Within r²SCAN+SOC, MgCuAgSiSe$_{4}$ (space group I-4) is found to have an electron effective mass of 0.16 electron masses.
Within vdW-DF2, NiC$_{2}$N$_{2}$SeS (space group Cm) is found to have a largest spin moment on one atom of 1.309 μB.